Simulation summary

DFT-PBEsol predicts that Ga2SbCl in R-3m has a volume per atom of 24.0 Å3/atom.